Calculated properties

We ran rev-vdW-DF2 on Al(N(CH₃)₂)2Cl(ads) on aluminum/nickel-terminated NiAl(110) and found that its zero-point energy change on adsorption is 0.05 eV, its net Bader charge on the adsorbate is -0.33 e, its work function change on adsorption (one adsorbate per 0.94 nm²) is -0.57 eV and its highest harmonic wavenumber of the adsorbate is 3005 cm-1.

When adsorbed CH₃F on Co(0001) is calculated with rev-vdW-DF2, the C-H bond length within the adsorbate is 1.10 Å and the C-F bond length within the adsorbate is 1.42 Å.

When wurtzite AlN with In on 12.5% of the cation sites and Gd on 12.5% of the cation sites (stress-free, one quasi-random Al36In6Gd6N48 cell) is calculated with DFT (r2SCAN), the longitudinal sound speed along c at open circuit is 8.16 km/s.

We ran r²SCAN with spin–orbit coupling on Pd3Bi (Pmma) (r2SCAN structure, axes c < b < a) and found that its product ρλ of resistivity and mean free path (constant mean free path, along a) is 22.2 ×10⁻¹⁶ Ω m², its product ρλ of resistivity and mean free path (constant mean free path, along b) is 29.2 ×10⁻¹⁶ Ω m², its product ρλ of resistivity and mean free path (constant mean free path, along c) is 14.7 ×10⁻¹⁶ Ω m² and its product ρλ of resistivity and mean free path (constant mean free path, from the conductivity's mean over directions) is 20.3 ×10⁻¹⁶ Ω m².